Simulation summary

We ran HSE06 on a pair made of an O vacancy and a N-for-O substitution in monoclinic hafnium oxide (P21/c) (remark: N_O–v_O(+6) may not be converged) and found that its total magnetic moment in charge state +6 is 1 Bohr magnetons.